Calculated properties

Within r2SCAN+rVV10 with HSE06 band edges, a K dopant on a Ba site in BaMg5Bi4 (space group P-3m1) is found to have a (0/-) acceptor level above the valence band of 0.01 eV and a (0/-) acceptor level below the conduction band of 0.58 eV.

A vacancy on the Zn sublattice in ZnAl2S4 (space group Fd-3m) was studied in r2SCAN with HSE06 band edges, where its (2+/-) transition level above the valence band equals 0.98 eV, its (2+/-) transition level below the conduction band equals 2.45 eV, its (-/2-) double acceptor level above the valence band equals 1.06 eV and its (-/2-) double acceptor level below the conduction band equals 2.37 eV.